DFT results

[PBEsol ΔSCF on r²SCAN+rVV10 geometries] α-quartz SiO2(0001) with a geminal silanol density of 9.7 nm⁻², C atom (in CH2O; bonded to 2 H and O, and to O of the surface) of reacted HCHO (turned into CH3O2 (with OH from the slab, on Si)), coverage 0.70 per nm² (remark: its lab check passed, but had no case like this; other products may be lower): carbon 1s ionisation energy referred to the adsorbate-free surface's vacuum level after calibration against a single measured line = 293.72 eV
[PBEsol ΔSCF on r²SCAN+rVV10 geometries] pristine molybdenum (110) substrate, C atom (in CH3; bonded to 3 H, and to 3 Mo of the surface; one of 2 alike) of the adsorbed product of the step AlMe2* → AlMe* + Me* (earlier: AlMe3 monomer dissociates at its bond to Me), coverage 0.89 per nm² (remark: its lab check passed, but had no case like this; the product may have lower forms): C 1s binding energy (referenced to the Fermi level, calibrated to one measured line) = 284.30 eV
[PBEsol ΔSCF on r²SCAN+rVV10 geometries] β-Si3N4(0001) with 6.0 NH2 and 6.0 NH per nm², C atom (in C3H7Cl2Si; bonded to 3 H and C) of the adsorbed product of the step N-H* + Si(nPr)Cl3 → N-Si(nPr)Cl2* + HCl, coverage 0.67 per nm² (remark: its lab check passed, but had no case like this; the product may have lower forms): carbon 1s ionisation energy referred to the adsorbate-free surface's vacuum level after calibration against a single measured line = 289.19 eV
[PBEsol ΔSCF on r²SCAN+rVV10 geometries] pristine iridium (111) substrate, C atom (bonded to H, 2 C and Ru; one of 7 alike) of intact adsorbed Ru(EtCp)2, coverage 0.98 per nm² (remark: its lab check passed, but had no case like this; partly dissociated, with a bond stretched by over 18%; at best metastable, as a reacted form is lower): C 1s binding energy (referenced to the Fermi level, calibrated to one measured line) = 284.71 eV
[RPBE ΔSCF on r²SCAN+rVV10 geometries] bare Co(0001), C atom (in C4H10Al; bonded to 2 H, C and Al; C-C 1.53 Å, C-Al 1.98 Å) of reacted AlEt3 (split into C4H10Al (on Co) and C2H5 (on Co)), coverage 1.19 per nm² (remark: its lab check passed, but had no case like this; other products may be lower; the hole is probably overscreened in this small cell): C 1s binding energy (referenced to the Fermi level, calibrated to one measured line) = 283.58 eV
[PBEsol ΔSCF on r²SCAN+rVV10 geometries] bare CoSi2(111) slab whose topmost trilayer is Si–Co–Si, C atom (in C6H18N3Sn; bonded to 3 H and N; one of 6 alike) of reacted Sn(NMe2)4 (split into C6H18N3Sn (on Co and Si) and C2H6N (on Si)), coverage 0.91 per nm² (remark: its lab check passed, but had no case like this; other products may be lower): C 1s binding energy (referenced to the Fermi level, calibrated to one measured line) = 285.55 eV
[r²SCAN ΔSCF on r²SCAN+rVV10 geometries] bare Ge(100), with buckled dimers (p(2×2)), C atom (in C2H6In; bonded to 3 H and In; one of 2 alike) of reacted InMe3 (split into C2H6In (on Ge) and CH3 (on Ge)), coverage 0.78 per nm² (remark: its lab check passed, but had no case like this; other products may be lower): carbon 1s ionisation energy referred to the adsorbate-free surface's vacuum level after calibration against a single measured line = 288.47 eV
[r²SCAN ΔSCF on r²SCAN+rVV10 geometries] clean α-Al2O3(0001) surface, C atom (bonded to H and 2 C; one of 4 alike) of intact adsorbed benzotriazole, coverage 0.73 per nm² (remark: its lab check passed, but had no case like this; less sure, as electrons probably drifted into a level that the hole pulls down): carbon 1s ionisation energy referred to the adsorbate-free surface's vacuum level after calibration against a single measured line = 290.21 eV